First-principles data

B2GP-PLYP-D3(BJ)//ωB97X-D3(BJ) run on gas-phase dissociative ionization e⁻ + CH2=CMeCOOMe → CH3OC(O)CCH2 + CH3⁺ + 2 e⁻, parent molecule: methyl methacrylate (remark: this method's mean absolute error is over its lab check's limit) finished: thermochemical reaction threshold ΔE(0 K) = 14.08 eV
ωB97M-V//ωB97X-D3(BJ) run on gaseous Mo(CO)2(PMe3)⁺, doublet, cation of: dicarbonyl(trimethylphosphine)molybdenum finished: ΔE_elec (quartet − doublet) = 0.30 eV
rev-vdW-DF2 run on PdAl in P213, (210) surface, outer planes as cut: Al/Pd/AlPd/AlPd at depths of 0.0/0.1/0.3/1.8 Å (remark: not checked against measurements) finished: surface energy = 2.32 J/m2
LAK ΔSCF on r2SCAN geometries run on a-In–Ga–Zn–O with cation ratio In:Ga:Zn = 1:1:4, O atom (of those within 4 Å) whose 1s level changes most at an O vacancy (charge +2) (remark: not checked against measurements; a learned potential made the glass; without the cell's charged background, about 0.2 eV higher per unit of positive charge; some sites include a lasting rearrangement of the glass) finished: O 1s ⟨ΔEb⟩ over 16 sites (zero at the mean O binding energy of the film without defects) = 0.37 eV, XPS binding-energy shift of O 1s from the oxygen average in the defect-free film (lowest value among 16 sites) = -0.69 eV, Eb(O 1s, highest of 16 sites) − Eb(O 1s, defect-free film mean) = 1.31 eV, mean O 1s core-level binding-energy shift over the 4 sites bonded to 1 In, 1 Ga and 1 Zn (relative to the O mean in the defect-free film) = 0.36 eV, mean O 1s core-level binding-energy shift over the 3 sites bonded to 4 Zn (relative to the O mean in the defect-free film) = 0.45 eV
ωB97X-D3(BJ) run on intermediate of the gas-phase abstraction NiCl2 + CH3 → NiCl + CH3Cl, doublet, with both the old and the new bonds (remark: spin-contaminated) finished: length of the Ni–Cl bond that is cleaved in the reaction = 2.21 angstrom, Mayer bond order of the Ni–Cl bond broken in the reaction = 0.49, r(C–Cl) for the bond made in the reaction = 1.79 angstrom, Mayer bond order of the C–Cl bond formed in the reaction = 0.90
PBE0-D3(BJ)//ωB97X-D3(BJ) run on the gas-phase dissociative ionization e⁻ + InCl2(OSiH3) → InCl(OSiH3)⁺ + Cl + 2 e⁻ (remark: not checked against measurements) finished: thermochemical reaction threshold ΔE(0 K) = 11.53 eV
LAK on r2SCAN geometries run on indium zinc oxide (amorphous, 1 In per 1 Zn), Zn atom (bonded to 4 O; to 5 O without the defect; 3.59 Å from the defect) at interstitial H (charge -1; as a hydroxyl; nearest metals Zn at 2.4 Å, Zn at 2.4 Å, Zn at 2.5 Å, In at 2.7 Å and In at 3.0 Å) (remark: such values missed their lab check; a learned potential made the glass; it may ionize in a larger cell; metals trap two of the electrons, and in HSE06 such forms are almost never as stable as charge +1; the sign means little, as η is near 1) finished: ⁶⁷Zn C_Q = -20.7 MHz
r2SCAN+rVV10//rev-vdW-DF2 run on PF3 adsorbate on Ru/Si-terminated RuSi(110) in the CsCl structure (remark: the same calculation in rev-vdW-DF2 missed its lab check on binding energies) finished: harmonic ΔG_ads at 200 °C, 10 Pa = -0.60 eV, harmonic ΔG_ads at 300 °C, 10 Pa = -0.35 eV, harmonic ΔG_ads at 400 °C, 10 Pa = -0.11 eV
transition-state theory on r2SCAN+rVV10 run on a-Al2O3 (7.2 OH/nm²), tricarbonyl(cycloheptatriene)molybdenum adsorbed on a full inhibitor layer of acetylacetone (enol) (bound by Hacac + OH* → C5H7O2* + H2O; 3.6 per nm²), 1.11 nm² surface unit cell (remark: not checked against measurements; one patch of a glass that a learned potential made; the slab has a lower form; with estimated vibrations) finished: molecular desorption activation energy from the local Arrhenius slope at 250 °C = 0.58 eV, log10 A (s⁻¹), molecular desorption, 250 °C = 17.9, log10[k_des,mol (s⁻¹)] at 150 °C = 11.0, log10[k_des,mol (s⁻¹)] at 250 °C = 12.4
optB88-vdW//rev-vdW-DF2 run on WOBr3 adsorbed on W(110) (remark: the same calculation in rev-vdW-DF2 missed its lab check on binding energies; a bond is so stretched that an adsorbate may be little more than its pieces; some starts fell apart, so it may be short-lived) finished: harmonic ΔG_ads at 200 °C, 10 Pa = -3.65 eV, harmonic ΔG_ads at 300 °C, 10 Pa = -3.34 eV, harmonic ΔG_ads at 400 °C, 10 Pa = -3.03 eV
transition-state theory on HSE06-D3(BJ)//r2SCAN+rVV10 run on Si(110), with one H on each top Si atom, reaction Si-H* + SiH3Cl → Si-SiH3* + HCl, 1.25 nm² cell, gas at 10 Pa (remark: r2SCAN+rVV10 missed its lab check on sticking probabilities; with estimated vibrations) finished: common logarithm of the forward reaction rate coefficient (per second, from the adsorbed state) at 250 °C = -9.4
r2SCAN-D4//ωB97X-D3(BJ) run on gas-phase dissociative ionization e⁻ + Al(tBu)Cl2 → AlCl2 + tBu⁺ + 2 e⁻ (remark: not checked against measurements) finished: thermochemical reaction threshold ΔE(0 K) = 9.43 eV
RPBE run on Al (fcc) sigma-9 (221)[1-10] symmetric tilt boundary containing Hg, 0.96 nm² per solute atom (remark: the same calculation in r2SCAN missed its lab check) finished: energy change on moving the solute from a substitutional site in bulk Al to the most stable segregation site = -0.36 eV
DFT-HSE06 run on monoclinic ZrO2, migration of the Cl_O–V_O pair, path: the lowest for long-range travel within one plane, charge +3 (remark: a rival form or path lies close; not checked against measurements) finished: lowest eigenvalue of the saddle-point elastic dipole tensor relative to the orientation-averaged ground state (positive for lattice expansion) = -14.1 eV, middle principal value of the elastic dipole difference between the transition state and the orientational average of the ground state, positive for expansion = -4.7 eV, largest principal value of the saddle-point elastic dipole tensor relative to the orientationally averaged ground-state dipole tensor (positive for lattice expansion) = 13.2 eV
rev-vdW-DF2 run on SiBr2Cl* dissociation into SiBr2* and Cl* on the Si-terminated C49-TiSi2(021) surface (a < c < b) (remark: not checked against measurements) finished: ΔEr (each adsorbed species calculated separately) = -0.66 eV
transition-state theory on RPBE//r2SCAN+rVV10 run on adsorbate-free Si(001)-(2×1), reaction SiH4(g) → SiH3* + H* (dissociative adsorption; SiH3 goes to the C atom and H to the Si atom) at the two atoms of one dimer (bare Si and bare C), surface cell area 2.36 nm² (remark: r2SCAN+rVV10 missed its lab check on barriers) finished: log10 of the number of barrier crossings per second per free site from the gas at 1 Torr, 400 °C = -0.1, log10 of the number of barrier crossings per second per free site from the gas at 1 Torr, 600 °C = 0.6, log10 of the number of barrier crossings per second per free site from the gas at 1 Torr, 800 °C = 1.0, log10 of the number of barrier crossings per second per free site from the gas at 1 Torr, 1000 °C = 1.4
r2SCAN with half a core hole run on amorphous InGaZnO4 (cooled at 270 K/ps), O atom (of a hydroxyl; neighbours Ga at 1.89 Å (which has 4 O), Zn at 2.00 Å (4 O), In at 2.48 Å (6 O); H at 1.017 Å; 1.02 Å from the defect) at interstitial H (charge +1; as a hydroxyl; nearest metals Zn at 2.4 Å, In at 2.6 Å, Ga at 2.6 Å, In at 2.8 Å and In at 2.9 Å), 1 eV broadening, energy scale calibrated to ZnO's measured peak (remark: not checked against measurements; a learned potential made the glass) finished: peak absorption cross section at the oxygen K edge (1st peak out of 2) = 0.99 Mb, cross section at the 2nd of 2 maxima in the O K-edge NEXAFS = 1.37 Mb
r2SCAN+rVV10 run on bare Ru(0001), reaction Hhfac → hfac* + H* (by O-H scission; Hhfac = hexafluoroacetylacetone (enol)), 1.01 nm² cell (remark: this method missed its lab check on barriers) finished: activation barrier from the adsorbed state = 0.81 eV, energy of the transition state with respect to the separated reactants = -2.01 eV
DLPNO-CCSD(T)/CBS//B3LYP-D4 plus ωB97M-V/SMD solvation run on aqueous-phase reaction of Si(CH3)(OSiH3)3 with H3PO4 to form Si(CH3)(OSiH3)2(OP(O)(OH)2) and SiH3(OH), undissociated solutes at 1 mol L⁻¹ in pure water, no explicit solvent molecules (remark: checked against only a few measurements) finished: reaction Gibbs energy ΔrG at 25 °C = 9.0 kJ/mol
DFT (LDA) run on wurtzite AlN with 8.33% Zn and 8.33% Zr on the cation sublattice, (0001)-oriented film at +3% biaxial strain, single Al40Zn4Zr4N48 special quasirandom structure (remark: not checked against measurements) finished: unit-cell dimension a = 3.241 angstrom, cell parameter c = 4.843 angstrom
one-shot HSE06 on r2SCAN+rVV10 orbitals and geometries run on free-standing Hf0.5Zr0.5O2 slab (parent phase: monoclinic P21/c, orientation: (-111), cation layers: 5), ordering: alternating Hf/Zr planes, surface substitution: O → 2 F, substitutions per face per cell: 4, cell area: 44 Å² (remark: not checked against measurements; the k-mesh can miss a band edge) finished: ionisation energy on the higher-vacuum-level side = 10.69 eV, ionisation energy I measured to the lower of the slab's two vacuum levels = 10.64 eV, electron affinity referenced to the higher of the slab's two vacuum levels = 5.06 eV, electron affinity of the surface with the lower vacuum level = 5.01 eV, calculated VBM–CBM gap (counting any surface states) = 5.64 eV
HSE06 on r2SCAN geometries run on amorphous form of Ga2O3, Ga atom (bonded to 5 O at 1.83 to 2.16 Å), non-defective cell, melt-quench realization 4 (remark: such values missed their lab check; a learned potential made the glass) finished: ⁷¹Ga quadrupole coupling constant (C_Q) = -21.4 MHz
DFT-r2SCAN run on zinc-blende Si0.5Ge0.5 in F-43m, no. 216, Au interstitial defect, chemically ordered alloy, most stable configuration on the diffusion path (remark: a rival form or path lies close; not checked against measurements) finished: relaxation volume ΔV_rel of the -1 charge state, Fermi energy at the valence band edge = 18.4 Å³, charge-state -1 relaxation volume, Fermi level pinned to the conduction band edge = 21.2 Å³
PBE0-D4//rev-vdW-DF2 run on the sublimation BeCl2(s) → BeCl2(g), chain structure, space group Ibam, 2 formula units per primitive cell (remark: the same calculation in rev-vdW-DF2 missed its lab check on differences between like compounds) finished: ΔE_sub (static, no vibrations) = 138.9 kJ/mol, molar sublimation enthalpy Δ_subH_m(298 K) = 135.8 kJ/mol, ΔE_disp (D4 part of the static sublimation energy) = 39.1 kJ/mol
harmonic transition-state theory on r2SCAN+rVV10//rev-vdW-DF2 run on Co(CH2CHCH2)* + H* → Co* + CH3CHCH2* on Co/Si-terminated CoSi(100) (remark: the same calculation in rev-vdW-DF2 missed its lab check on barriers; the energy of spin polarization is rev-vdW-DF2's; may be too high, as its change with spin is borrowed; the saddle is only one stage's, and another may be higher; DFT didn't follow the whole path; the saddle is mainly another motion than the bond's breaking; the slab's lower magnetic state isn't used) finished: common logarithm of the rate constant of the forward reaction in s⁻¹ per site, at 200 °C and unit coverages = -0.6, common logarithm of the rate constant of the forward reaction in s⁻¹ per site, at 300 °C and unit coverages = 1.8, common logarithm of the rate constant of the forward reaction in s⁻¹ per site, at 400 °C and unit coverages = 3.4, log10(k_rev/s⁻¹) at 300 °C, per site at unit coverages = 8.6
RPBE//rev-vdW-DF2 run on elementary step N2H4* + F* ⟶ NH2NH* + HF* on F-precovered Mo(110) at 10.7 F per nm², 1.12 nm² surface supercell (remark: the layer rearranges into a higher form than its reference, and a lower one may exist; the layer has a lower arrangement that the search missed) finished: activation energy Ea (reference: reactants adsorbed separately) = 1.48 eV
scalar-relativistic PBE0 run on arsenic–krypton neutral-atom pair in isolation, lowest state found, impact parameter b = 0, vs. Ecm (remark: not checked against measurements) finished: minimum internuclear distance at a collision energy of 1000 eV = 0.613 angstrom, minimum internuclear distance at a collision energy of 3000 eV = 0.4271 angstrom
B2GP-PLYP-D3(BJ)//ωB97X-D3(BJ) run on dissociative electron ionisation of an isolated Sn(SH)3 molecule into Sn(SH)2⁺, neutral SH and 2 outgoing electrons (remark: not checked against measurements) finished: thermochemical reaction threshold ΔE(0 K) = 10.00 eV
LDA on r2SCAN+rVV10 geometries run on shorted metal-ferroelectric-metal structure of Pca2_1 Hf0.5Zr0.5O2(001) with Ti-terminated TiN(111) as top and bottom electrodes, 8 cation planes thick, ordered alloy, rock-salt TiN strained to fit the film, abrupt single-domain model, polarization counted from cubic fluorite, with 1 O removed for each outermost cation at its top interface, at the top electrode (remark: the same calculation in r2SCAN+rVV10 missed its lab check; a band edge is near the Fermi level in r2SCAN+rVV10, so carriers may spill into the film; includes any change in the interface's bonding) finished: electron barrier change ΔΦn upon polarization switching (away from the electrode minus toward it) = 0.67 eV
ωB97M-V/SMD//B3LYP-D4 run on third transition state in the aqueous cleavage of the Si-O bond of Si(OH)2F-OSiH3 (a cluster model of SiO2) by HF with H3O⁺, 3 further explicit waters, etchant at 1 mol/L, its parts already together, associative path; at this point: Si-O breaks finished: Wiberg bond index of the Si–O bond to the leaving group = 0.21, net atomic charge of the silicon centre from intrinsic atomic orbitals = 2.02 e, partial charge on the leaving oxygen from intrinsic atomic orbital analysis = -0.86 e
DFT-PBEsol run on O vacancy (V_O) in an MIM stack of amorphous Ta2O5 with TiN(001) electrodes, 5.2 more O atoms/nm², site coordinated to 1 Ta and 1 Ti, 2.0 Å from the electrode's surface plane at interface 1, 8.6×10¹³ cm⁻² (remark: one site in one model; not checked against measurements) finished: defect formation energy, EF set by the metal electrode, μ from the total energy of the O2 molecule = 3.66 eV, energy change for transferring the O from this site into the electrode in place of an inner N, which shifts towards or into the interface (negative when favourable) = 3.65 eV, scavenging energy for moving this site's O into an existing N vacancy in the electrode (negative = favourable) = -0.71 eV, energy to move O from this site to the nearer interface (negative if favorable) = 2.42 eV
transition-state theory on ωB97M-V//r2SCAN+rVV10 run on a-SiO2 (4.1 OH/nm²), reaction O-H* + Ru(tmm)(CO)3 → O-Ru(CO)3(tmm·H)* (Ru(tmm)(CO)3 = tricarbonyl(trimethylenemethane)ruthenium) at a full inhibitor layer of 1,2,4-triazole (bound by triazole + OH* → C2H2N3* + H2O; 3.4 per nm²), 1.45 nm² periodic slab, gas held at 10 Pa (remark: not checked against measurements; an unconfirmed saddle; one patch of a glass that a learned potential made; the product can fall back, so it assumes a further step that takes 1 s; the slab has a lower form; with estimated vibrations) finished: lg(r_net / s⁻¹) per site, competing pathways excluded, T = 150 °C = -31.9, lg(r_net / s⁻¹) per site, competing pathways excluded, T = 250 °C = -28.5, lg(r_net / s⁻¹) per site, competing pathways excluded, T = 350 °C = -26.3